Computed values

| Formula | Case | Theory | Remark | Activation energy from the adsorbed state [eV] | Saddle-point energy relative to the separated reactants [eV] | Reverse activation energy [eV] | Ea,overall (largest energy increase from any state to a later one) [eV] |
|---|---|---|---|---|---|---|---|
| OH-terminated α-cristobalite SiO2(101), 4.9 single SiOH/nm² | reaction O-Zr(MeCp)2(OMe)* + O3 → O-Zr(MeCp)(OMe)(MeCpO3)* (oxidant's insertion; following O-H* + Zr(MeCp)2Me(OMe) → O-Zr(MeCp)2(OMe)* + CH4; the grafted Zr is bonded to one O of the surface), 1.63 nm² supercell | HSE06-D3(BJ)//r2SCAN+rVV10 | not checked against measurements; one determinant describes ozone poorly | 0.08 | -0.16 | 0.89 | 0.08 |